HSE06 run on ThBaK₂S₄ (space group P2/m), v_Ba[0] defect, 32-atom cell finished: theoretical maximum bandgap in the neighbourhood of the Fermi energy = 2.774 eV, theoretical occupied-unoccupied gap = 0.000 eV, total magnetic moment per cell = 2 μ_B, largest local spin magnetic moment μ_spin = 0.340 μ_B
SevenNet-l3i5 (machine-learned potential) run on Ga₂MnO₄ (space group C2/m) (remark: not the ground state; without LO-TO splitting) finished: maximum zone-center phonon frequency (no LO-TO splitting) = 607 1/cm
PBEsol run on HgPo (space group P3₁21) (remark: without LO-TO splitting) finished: maximum zone-center phonon frequency (no LO-TO splitting) = 139 1/cm
PBEsol run on SiC₃N₄ (space group Pm) finished: ΔE_f = 0.12 eV atom⁻¹
LDA run on Ta₃Mg₅N₈ (space group R3̄m), Oᵢ[0] defect, 32-atom cell, from the pure elements (remark: doubtful: it includes the strain energy of another functional's geometry) finished: formation energy E_f = 0.22 eV
MACE-MPA-0 (machine-learned potential) run on NbTa₃C₄ (space group R3̄m) finished: Hill-averaged shear modulus G_H = 205.0 GPa, E_VRH = 519.2 GPa, elastic tensor component C11 = 631.6 GPa, elastic tensor component C12 = 223.4 GPa, elastic tensor component C13 = 255.7 GPa, elastic tensor component C33 = 600.5 GPa
HSE06 run on V2Ni3 (space group Cmcm), (001) surface, 8.2 Å film finished: mean density of states in a window of roughly ±0.2 eV centred on E_F = 0.392 states/eV per atom, DOS spin polarization near E_F = 0.61 %, largest local spin magnetic moment μ_spin = 1.960 μ_B
HSE06 run on Al₅NiFe₄ (space group P4/mmm) finished: net spin moment = 0.54 μB/atom
PET-MAD-S 1.6 (machine-learned potential) run on L12 InPt₃ (111), 6.9 Å film finished: specific surface energy = 1.44 J m⁻²
PET-OMAD-S (machine-learned potential) run on Hf₃Y₂La₂ (space group Amm2) finished: atomic volume = 26.9 A^3/atom
HSE06 run on AlIn₇As₈ (space group I4̄m2), v_In[0] defect (site 1 of 3), 32-atom cell finished: theoretical maximum bandgap in the neighbourhood of the Fermi energy = 0.450 eV, theoretical occupied-unoccupied gap = 0.000 eV
PBEsol run on Mn2Bi3, (0001) film, about 9 Å thick, with Ti for the outermost Mn (remark: doubtful: the pseudopotential, basis or grid may have caused an error) finished: net spin moment = 0.46 μB/atom
r2SCAN run on CoWGe (101̄0) (space group P6̄2m), 5.2 Å film finished: specific surface energy = 2.37 J m⁻²
HSE06 run on Au₃Mg₄As (101̄0) (space group R3̄m), 4.0 Å film finished: E_vac − E_F = 4.08 eV
LDA run on CrB4 (space group Immm), P substituting for B, 1 in 24 finished: mean density of states in a window of roughly ±0.4 eV centred on E_F = 0.161 states/eV per atom
LDA run on SnPd₂Sc₂ (space group R3̄m) (remark: doubtful: it includes the strain energy of another functional's geometry) finished: ΔE_f = -0.88 eV atom⁻¹
PET-OMat-S+D3(BJ) (machine-learned potential) run on MgHg2Te3 (space group Cc) finished: Hill-averaged shear modulus G_H = 11.80 GPa, E_VRH = 32.09 GPa, Poisson's ratio ν_H in the Hill approximation = 0.360, v_L (polycrystal) = 2.877 km/s, polycrystalline shear wave velocity = 1.347 km/s, Debye temperature from elastic constants = 138.8 K
HSE06 run on FeRu₅Sc₆ (space group C2/m), Os_Ru defect (site 1 of 3), 1 in 10 finished: mean density of states in a window of roughly ±0.4 eV centred on E_F = 0.460 states/eV per atom, DOS spin polarization near E_F = -9.67 %, total magnetic moment per cell = 4.745 μ_B, largest local spin magnetic moment μ_spin = 3.157 μ_B
LDA run on Au₂YMg (space group P4/mmm) (remark: doubtful) finished: mean density of states in a window of roughly ±0.2 eV centred on E_F = 0.526 states/eV per atom, average electron speed at the Fermi level = 6.191 10⁵ m/s
r2SCAN run on In2GaSb3 (space group P3m1), neutral In-on-Sb antisite (site 4 of 6), 36-atom cell finished: average outward breathing displacement of the defect's nearest neighbours = -0.028 Å, displacement d_max of the most displaced host atom = 0.077 Å
N12 run on Ni₂CoMn (100) (space group I4/mmm), 6.9 Å film (remark: doubtful: it includes the strain energy of another functional's geometry) finished: specific surface energy = 2.51 J m⁻²
PBEsol run on CdLi₂SiS₄ (100) (space group I4̄), 8.4 Å film finished: specific surface energy = 0.57 J m⁻²
HISS run on Ti3MoSi4 (space group Cmc21) finished: mean density of states in a window of roughly ±0.4 eV centred on E_F = 0.427 states/eV per atom
r2SCAN run on Sn₃Y₄ (space group I4̄3d), v_Y[0] defect, 28-atom cell, Y-rich finished: formation energy E_f = 3.21 eV